HISS run on MgO [Fm-3m], Tc on Mg's site, net spin 2 μB at charge +1 and 1 μB at charge 0 (remark: the carrier changes its orbital on the way; such barriers missed their lab check, and real ones can be far lower) finished: Marcus barrier for electron capture in charge state +1 = 0.66 eV, nonradiative hole capture barrier in the Marcus approximation, charge state 0 before capture = 2.31 eV
HISS run on A-La2O3, point defect N_O, spin magnetic moments of 2 and 1 μB in charge states +3 and +2, respectively (remark: one charge is never the lowest (negative U); such barriers missed their lab check, and real ones can be far lower) finished: Marcus barrier for electron capture in charge state +3 = 1.02 eV
HSE06 run on cubic Y2O3, point defect O_i, spin magnetic moments of 1 and 0 μB in charge states +1 and 0, respectively (remark: from an extrapolated curve; such barriers missed their lab check, and real ones can be far lower) finished: Marcus barrier for electron capture in charge state +1 = 1.99 eV
HISS run on zinc-blende GaSb, point defect Sb_Ga, spin magnetic moments of 0 and 1 μB in charge states +2 and +1, respectively (remark: such barriers missed their lab check, and real ones can be far lower) finished: Marcus barrier for electron capture in charge state +2 = 0.55 eV, classical barrier for hole capture at charge state +1 (configuration-coordinate diagram) = 0.47 eV, nonradiative hole capture barrier in the Marcus approximation, charge state +1 before capture = 0.45 eV
HISS run on diamond-cubic Ge [Fd-3m], In on Ge's site next to a vacancy of Ge, net spin 1 μB at charge 0 and 0 μB at charge -1 (remark: it has rearranged away from the named sites; the spin is unsure; such barriers missed their lab check, and real ones can be far lower) finished: nonradiative hole capture barrier in the Marcus approximation, charge state -1 before capture = 0.47 eV
DD-r²SCAN run on zinc-blende GaAs [F-43m], interstitial Pt, net spin 1 μB at charge +1 and 0 μB at charge 0 (remark: from an extrapolated curve; such barriers missed their lab check, and real ones can be far lower) finished: Marcus barrier for electron capture in charge state +1 = 0.89 eV, classical barrier for hole capture at charge state 0 (configuration-coordinate diagram) = 0.02 eV, nonradiative hole capture barrier in the Marcus approximation, charge state 0 before capture = 0.00 eV
HISS run on antiferrodistortive TiSrO3, point defect Mo_Ti, spin magnetic moments of 0 and 1 μB in charge states +2 and +1, respectively (remark: the carrier changes its orbital on the way; depends on the cell's size; may include a distortion of the host itself; such barriers missed their lab check, and real ones can be far lower) finished: Marcus barrier for electron capture in charge state +2 = 0.01 eV, classical barrier for hole capture at charge state +1 (configuration-coordinate diagram) = 0.66 eV, nonradiative hole capture barrier in the Marcus approximation, charge state +1 before capture = 0.59 eV
HISS run on wurtzite GaN [P63mc], P on N's site next to a vacancy of N, net spin 0 μB at charge +1 and 1 μB at charge 0, in a metastable form at charge +1 (remark: such barriers missed their lab check, and real ones can be far lower) finished: Marcus barrier for electron capture in charge state +1 = 0.00 eV, classical barrier for hole capture at charge state 0 (configuration-coordinate diagram) = 1.98 eV, nonradiative hole capture barrier in the Marcus approximation, charge state 0 before capture = 1.60 eV
HISS run on HfZrO4 [Pc], Ge on Hf's site, net spin 1 μB at charge +1 and 0 μB at charge 0 (remark: the carrier changes its orbital on the way; such barriers missed their lab check, and real ones can be far lower) finished: Marcus barrier for electron capture in charge state +1 = 2.26 eV
HISS run on alpha-quartz SiO2, C_Si–Al_Si pair, spin magnetic moments of 1 and 0 μB in charge states 0 and -1, respectively (remark: the carrier changes its orbital on the way; one vibration describes it poorly; such barriers missed their lab check, and real ones can be far lower) finished: nonradiative hole capture barrier in the Marcus approximation, charge state -1 before capture = 0.01 eV
HSE06 run on monoclinic ZrO2 [P21/c], Tc on Zr's site, net spin 1 μB at charge -2 and 2 μB at charge -3 (remark: the spin is unsure; a lower electronic state was found; one charge is never the lowest (negative U); one vibration describes it poorly; from an extrapolated curve; such barriers missed their lab check, and real ones can be far lower) finished: Marcus barrier for electron capture in charge state -2 = 0.36 eV
DD-r²SCAN run on 4H-SiC [P63mc], P on C's site next to Ti on Si's site, on the quasi-cubic site of C and the quasi-cubic site of Si, net spin 0 μB at charge +1 and 1 μB at charge 0 (remark: such barriers missed their lab check, and real ones can be far lower) finished: Marcus barrier for electron capture in charge state +1 = 0.28 eV
DD-r²SCAN run on wurtzite AlN [P63mc], point defect C_Al, μ_tot(q = -1) = 0 μB, μ_tot(q = -2) = 1 μB, q = -1 in a metastable atomic configuration (remark: it has rearranged away from the named sites; one charge is never the lowest (negative U); one vibration describes it poorly; from an extrapolated curve; such barriers missed their lab check, and real ones can be far lower) finished: Marcus barrier for electron capture in charge state -1 = 0.11 eV
r2SCAN run on corundum (Al2O3), aluminum-site vanadium, spin magnetic moments of 1 and 2 μB in charge states +1 and 0, respectively (remark: such barriers missed their lab check, and real ones can be far lower) finished: nonradiative hole capture barrier in the Marcus approximation, charge state 0 before capture = 0.26 eV
HSE06 run on β-Ga2O3, point defect P_O, O site with Ga coordination number 3 and average bond distance 1.87 Å, supercell moment 1 μB for charge +2, 0 μB for charge +1, metastable atomic arrangement for charge +2 (remark: one charge is never the lowest (negative U); the host also self-traps holes; such barriers missed their lab check, and real ones can be far lower) finished: nonradiative hole capture barrier in the Marcus approximation, charge state +1 before capture = 0.00 eV
HISS run on HfSiO4 [I41/amd], Si on Hf's site, net spin 0 μB at charge 0 and 1 μB at charge -1 (remark: such barriers missed their lab check, and real ones can be far lower) finished: Marcus barrier for electron capture in charge state 0 = 0.00 eV
r2SCAN run on zinc-blende GaP [F-43m], Co on Ga's site, net spin 2 μB at charge 0 and 3 μB at charge -1 (remark: depends on the cell's size; such barriers missed their lab check, and real ones can be far lower) finished: nonradiative hole capture barrier in the Marcus approximation, charge state -1 before capture = 0.06 eV
r2SCAN run on monoclinic ZnGaInO4 [P2/m], N_O–Li_Zn pair, cation-ordered cell, O site with 2 Ga + 2 Zn neighbours and average bond length 2.03 Å, M = 1 μB at charge +1, M = 0 μB at charge 0 (remark: one charge is never the lowest (negative U); the spin is unsure; from an extrapolated curve; such barriers missed their lab check, and real ones can be far lower) finished: Marcus barrier for electron capture in charge state +1 = 0.00 eV, classical barrier for hole capture at charge state 0 (configuration-coordinate diagram) = 0.04 eV, nonradiative hole capture barrier in the Marcus approximation, charge state 0 before capture = 0.06 eV